Sc4HfZn5 [P4/mmm, #123] by r2SCAN (remark: metallic, and in good metals electrons carry most of the heat) → K/μ 1.78, longitudinal wave velocity 5.02 km/s, v_t 2.84 km/s, mean acoustic wave velocity 3.16 km/s, Θ_D 357 K, minimal lattice thermal conductivity (k_min) 0.86 W/(m·K)
Na2ZnSe2 [Ibam, #72] by r2SCAN → energy above the convex hull 6 meV atom⁻¹, cohesion energy 2.85 eV/atom, density ρ 3.79 g/cm3
Cs3KSb2O5 [Cm, #8] by r2SCAN+rVV10 → conduction-band density-of-states effective mass 1.3 m0, effective density of states at the conduction band edge at 300 K 3.6e+19 cm⁻³, spacing of the two lowest CBs 0.18 eV, effective mass of holes 2.2 m0, valence-band density-of-states effective mass 2.1 m0, effective valence band density of states (300 K) 7.5e+19 cm⁻³
MgZrGa [I4/mmm, #139] by r2SCAN → CIELAB lightness L* 75, CIELAB a* (+ red, − green) -1, CIELAB b* (+ yellow, − blue) -1, chroma C* 1
Hf3Zn2Ga4 [C2/m, #12] by r2SCAN → mean atomic volume 16.7 Å³ per atom
Ba3Mg9Ag2 [Immm, #71] by r2SCAN → abs. cross section per particle volume (small sphere in water, 400–700 nm) 29 μm²/μm³, abs. cross section per particle volume (small sphere in water, 700–1350 nm) 4.4 μm²/μm³
YZrIr [P-62m] by r2SCAN → mean atomic volume 22.2 Å³ per atom
Ca6PdSi2 [P-62m, #189] by r2SCAN → heat of formation -0.44 eV/atom
Li6UTi2N6 [P-31m, #162] by r2SCAN → mean atomic volume 9.7 Å³ per atom
Zr2Ni4ZnAl [P-3m1, #164] by r2SCAN → shear modulus G 59.6 GPa, Young's modulus 159 GPa, Poisson's ratio 0.33, density ρ 7.36 g/cm3, incompressibility K 159 GPa, A^U 0.08
K2Cd3O4 [C2/c] by r2SCAN → average electron effective mass 0.33 m0
RaCmF5 [C2/c, #15] by r2SCAN → net magnetisation 0.00 μB per formula unit
YSnTe3 [C2/m] by r2SCAN+rVV10 → Te 5p orbital occupancy per atom 4.4, occupied Te 5p band center relative to the Fermi level -2.78 eV
MoPt4Cu [C2/m] by r2SCAN → Fermi-level DOS including spin-orbit effects 0.71 per eV per atom
La2Pd2GeSb [P-6m2, #187] by r2SCAN → Fermi-level DOS including spin-orbit effects 0.47 per eV per atom
β-Sn [I4_1/amd, #141] by r2SCAN → Sn 5s orbital occupancy per atom 1.5, occupied Sn 5s band center relative to the Fermi level -6.93 eV, Sn 5p orbital occupancy per atom 2.4, occupied Sn 5p band center relative to the Fermi level -3.13 eV